First-principles data

Task: estimate the rev-vdW-DF2 result for NH* → H* + N* on the Si-terminated HfSi(210) surface (b < c < a setting).
Answer: N-H separation at the saddle point for the dissociating bond 1.53 Å, absolute value of the transition-state imaginary frequency, frozen slab 1367 cm⁻¹, q_Bader(ads) at the TS -1.77 e and zero-point energy contribution to the forward activation barrier -0.17 eV

Task: estimate the harmonic transition-state theory on r²SCAN+rVV10//rev-vdW-DF2 result for the O-transfer step from adsorbed CO2 to the Ir(100) surface, CO2* → CO* + O* (remark: the same calculation in rev-vdW-DF2 missed its lab check on barriers).
Answer: log10 of the rate constant of the forward reaction in s⁻¹ at 200 °C 11.8, log10 of the rate constant of the forward reaction in s⁻¹ at 300 °C 12.2, log10 of the rate constant of the forward reaction in s⁻¹ at 400 °C 12.4, base-10 logarithm of the per-site reverse rate constant in s⁻¹ at 300 °C and unit coverages 3.3 and log₁₀ of the surface reaction probability per collision from the gas phase at 300 °C -0.1

Q: What does CCSD(T)//ωB97X-D3(BJ) give for gaseous SiCpCl3 (name: trichloro(cyclopentadienyl)silane) (remark: not checked against measurements)?
A: The ionisation energy (vertical) is 8.98 eV, the adiabatic ionisation potential (AIP) is 8.61 eV, the adiabatic electron affinity is 0.34 eV and the VDE of the anion is 2.46 eV.

Q: What does RPBE on r²SCAN geometries give for Be incorporated on the Sc sublattice in Al3Sc [Pm-3m, No. 221] (Δμi ≤ 0 and vacancy E_f ≥ 0 as the only bounds on the rich limits, no limits from other compounds) (remark: not checked against measurements)?
A: The heat of solution of bulk beryllium at the Al-rich limit is 1.48 eV and the heat of solution of bulk beryllium at the Sc-rich limit is 3.23 eV.

Task: estimate the PBEsol ΔSCF on r²SCAN+rVV10 geometries result for an N atom (bonded to 2 C and Zr, and to Zr of the surface; one of 2 alike) of intact adsorbed Zr(NMe2)4 on pristine (-111) facet of m-ZrO2 (surface coverage 0.75 nm⁻²) (remark: its lab check passed, but had no case like this; at best metastable, as a reacted form is lower).
Answer: binding energy Eb of the nitrogen 1s level with respect to the vacuum level of the surface without adsorbates (calibrated to one measured line) 402.80 eV

Task: estimate the DFT (LDA) result for polar orthorhombic (Pca21) Hf0.5Zr0.5O2 with Mg on 6.25% of the cation sites and compensating vacancies on 3.12% of the O sites ((111) film at 0% biaxial strain, one quasi-random Hf15Zr15Mg2O62 cell, uniform polarization reversal through the tetragonal structure) (remark: the same calculation in r2SCAN+rVV10 missed its lab check; the tetragonal structure is distorted; real films switch at far lower fields).
Answer: forward intrinsic coercive field (maximum-slope estimate from the switching path) 9.0 MV/cm and theoretical intrinsic coercivity from the steepest slope of the polarization-reversal path, backward 7.9 MV/cm

Q: What does HSE06 on r²SCAN geometries give for 4H-SiC:O (P63mc, [O] = 1.3×10²¹ cm⁻³, 2.78% of Si sites) (periodic array of neutral dopants, hexagonal site beside 4 C, at the undoped r2SCAN lattice, site symmetry m, no SOC) (remark: not checked against measurements; another form is close in energy, and other methods may prefer it)?
A: The dopant-induced shift ΔE of the lowest-lying sublevel of the minority-spin valence-band edge is -0.123 eV, the minority-spin spectral weight of the lowest level of the split valence band edge is 8 %, the change in energy with doping of the next-to-lowest level split from the top of the valence band, for minority spin is 0.013 eV, the minority-spin spectral weight of the second-lowest level of the split valence band edge is 39 %, the doping-induced shift of the third-lowest split valence-band-edge level in the minority-spin channel is 0.149 eV and the spectral weight of the third-lowest level into which the valence band edge splits, minority spin is 38 %.

Q: What does LAK on r²SCAN geometries give for an O atom (bonded to 2 In and 1 Ga; 3.78 Å from the defect) at interstitial H (charge -1; as a hydroxyl; nearest metals Ga at 2.5 Å, Ga at 2.6 Å, In at 2.6 Å, Ga at 2.8 Å and In at 2.8 Å) in amorphous indium-gallium oxide (1:2 In:Ga) (remark: such values missed their lab check; a learned potential made the glass; metals trap two of the electrons, and in HSE06 such forms are almost never as stable as charge +1; includes a lasting rearrangement of the glass)?
A: The ¹⁷O NMR quadrupolar coupling parameter C_Q is 5.60 MHz.

Q: What does LAK ΔSCF on r²SCAN geometries give for a Zn atom (neighbours O at 1.99, 2.04, 2.04, 2.07 and 2.08 Å; nearest metal Ga at 2.94 Å) in non-crystalline In–Ga–Zn oxide with [In]:[Ga]:[Zn] = 1:4:1 (pristine structure from quench run 5) (remark: not checked against measurements; a learned potential made the glass)?
A: The ΔEB(Zn 2p) with respect to the pristine-film Zn average is -0.64 eV.

Task: estimate the DFT (LDA) result for Ce-doped monoclinic HfO2 (P21/c) with 12.5% of cation sites substituted (polar-phase (001) in-plane lattice, ε∥ = -2%, this phase in its lowest-energy epitaxial orientation, single quasirandom Hf28Ce4O64 supercell) (remark: not checked against measurements; the monoclinic phase is strongly distorted).
Answer: pseudocubic lattice parameter, shortest axis 4.932 Å, intermediate pseudocubic lattice parameter 5.114 Å and longest edge of the pseudocubic cell 5.388 Å

Task: estimate the HSE06 ΔSCF result for an O atom (bonded to 1 Si at 1.59 Å and 1 Ga at 1.78 Å with an angle of 123°; 2.8 Å from the defect's centre; 1.5 Å into the amorphous SiO2 from the interface at the N face (000-1) of GaN) at an N dangling bond (backed by three Ga) with S in place of the N (charge 0; 0.4 Å into the GaN from the interface at the N face (000-1) of GaN) in a stack of SiO2 on the polar faces of GaN (remark: atoms' shifts narrowly missed their lab check; one small model of the interface).
Answer: XPS binding-energy shift of O 1s from the same atom's defect-free value -0.35 eV

Task: estimate the hybrid DFT (HSE06) result for Si on As's site next to Si on As's site in zinc-blende GaAs [F-43m] (in its lowest form at each charge).
Answer: formation energy relative to the unstrained crystal at -1.5% hydrostatic volume strain, defect charge 0 -12 meV, formation energy relative to the unstrained crystal at +1.5% hydrostatic volume strain, defect charge 0 9 meV, change in defect formation energy at -2% biaxial strain in the (001) plane, most favorable orientation, charge state 0 -194 meV, change in defect formation energy at +2% biaxial strain in the (001) plane, most favorable orientation, charge state 0 -96 meV, change in defect formation energy at -1% strain under uniaxial stress along [110] for charge state 0, most favorable orientation -118 meV and change in defect formation energy at +1% strain under uniaxial stress along [110] for charge state 0, most favorable orientation -31 meV

Q: What does LC-ωPBE-D3(BJ)/SMD//B3LYP-D4 with no outer waters give for the reaction [WO3(OH)]⁻(aq) + C6H5NO2(aq) ⇌ [WO2(C6H4NO2)(OH)2]⁻(aq) (ligand, in any protonation state: picolinate) (remark: not checked against measurements, and ωB97M-V/SMD's mean absolute error on binding constants is 9.3 log units)?
A: The decimal logarithm of the equilibrium constant K at 25 °C is 4.8.

Task: estimate the harmonic transition-state theory on optB88-vdW//rev-vdW-DF2 result for SiH2OC(CH3)(CHC(CH3)(O))(a) → acac(a) + SiH2(a) on CoSi2 (110) with Co/Si termination (acac: acetylacetonate) (remark: the same calculation in rev-vdW-DF2 missed its lab check on barriers).
Answer: log10 of the rate constant of the forward reaction in s⁻¹ at 200 °C 5.3, log10 of the rate constant of the forward reaction in s⁻¹ at 300 °C 6.8, log10 of the rate constant of the forward reaction in s⁻¹ at 400 °C 7.9 and base-10 logarithm of the per-site reverse rate constant in s⁻¹ at 300 °C and unit coverages 8.2

Q: What does PBEsol on rescaled r²SCAN geometries give for the C interstitial in Os [P6_3/mmc, No. 194] (lowest-energy site, C coordinated by 6 Os, relative to C in diamond) (remark: the same calculation in r2SCAN missed its lab check on heats of solution)?
A: The solution energy without ZPE correction is 3.07 eV.

Task: estimate the RPBE-D3//r²SCAN+rVV10 result for SiH2(NHtBu)2 adsorbed on hydroxylated bixbyite In2O3(111), with 3.4 bridging OH per nm² (non-dissociative adsorption, θ = 0.56 nm⁻²) (remark: not checked against measurements; at best metastable, as a reacted form is lower in r2SCAN+rVV10).
Answer: E_slab+ads − E_slab − E_ads,free -1.26 eV

Task: estimate the ωB97M-V/SMD//B3LYP-D4 result for the aqueous reaction CH3C(O)OOH + Si(OH)3(Si(GeH3)3) → CH3COOH + Si(OH)3(OSi(GeH3)3) (undissociated molecules at 1 mol/L in pure water, no explicit solvent) (remark: checked against only a few measurements).
Answer: change in Gibbs energy on reaction at 25 °C -518.5 kJ mol⁻¹ and change in electronic energy on reaction -524.2 kJ mol⁻¹

Task: estimate the RPBE + transition-state theory with a kT/h prefactor result for a silicon dangling bond back-bonded to three carbon atoms near the interface of SiO2 with the (1-100) face of 4H-SiC (0.2 Å into the 4H-SiC from interface 1, total charge 0, reaction: Si• + HF → Si-F + H) (remark: one path at one site in one model; the released atom ends up bonded, not free; a higher saddle may be missing; not checked against measurements).
Answer: log10(k_forward [s⁻¹]), ZPE included, at 125 °C 1.6 and log10(k_forward [s⁻¹]), ZPE included, at 400 °C 6.4

Task: estimate the DFT (r2SCAN) result for a pair made of F incorporated on the O sublattice and Zr incorporated on the Sc sublattice in C-type Sc2O3 (charge 0, on the Sc site with 6 O at 2.08 to 2.16 Å, atom: O with 3 Sc at 2.13 to 2.17 Å, 1 Zr at 2.15 Å and 1 F at 2.76 Å, 2.2 Å from the defect).
Answer: ground-state q_Bader(O) -1.40 e and Bader charge difference Δq of O (defective minus pristine crystal) -0.02 e

Q: What does PBE0-D3(BJ)//ωB97X-D3(BJ) give for the homogeneous gas-phase protolytic reaction between Ti(CH3O)2I2 and CH3OH producing Ti(CH3O)3I and HI (remark: the same calculation in ωB97M-V missed its lab check on activation energies; the saddle lies below the separated products)?
A: The activation enthalpy ΔH‡ at 298 K for the singlet pathway from isolated reactants is -8.7 kJ mol⁻¹.

Q: What does HSE06 on r²SCAN+rVV10 geometries give for monoclinic (P21/c) Hf0.5Zr0.5O2 with Ca on 6.25% of the cation sites and compensating vacancies on 3.12% of the O sites (clamped to the polar phase's (001) plane at -2% biaxial strain, in its own lowest orientation, one quasi-random Hf15Zr15Ca2O62 cell) (remark: not checked against measurements)?
A: The energy above the polar Pca2_1 film is -33.0 meV per formula unit.

Q: What does HISS give for oxygen interstitial close to the amorphous Al2O3/amorphous InGa3Zn2O8 interface (in a-InGa3Zn2O8, 4.4 Å from interface 1, nearest neighbours 1 In + 2 O (q = +2) and 1 Ga + 1 In + 1 Zn (q = -2)) (remark: one site in one model; shallow levels aren't counted; the defect moves or rebonds away from this site; its depth differs with its charge)?
A: The energetically favored charge state with the Fermi level at the top of the valence band of amorphous InGa3Zn2O8 is 2 e and the equilibrium defect charge in the n-type limit, EF = EC of amorphous InGa3Zn2O8 is -2 e.

Q: What does HISS + one-dimensional multiphonon theory with HSE06 coupling give for a pair made of As incorporated on the N sublattice and a N vacancy defect in GaN (total magnetization (μB): 0 for q = +1, 1 for q = 0, metastable minimum for q = +1) (remark: from an extrapolated curve; such values missed their lab check badly, and real capture can be far faster)?
A: The σn(T = 300 K) for direct multiphonon capture of an electron at a defect of charge +1 is 2.5e-14 cm².

Task: estimate the LAK on r²SCAN geometries result for InAlP2 (P-4m2) with Si on 3.12% of the In sites (3.4×10²⁰ cm⁻³) (ordered alloy, periodic array of neutral dopants, at the undoped r2SCAN lattice, no spin-orbit coupling) (remark: the same calculation in HSE06 missed its lab check).
Answer: calculated bandgap shift of the undoped host with the same number of added electrons and a uniform compensating background 0.001 eV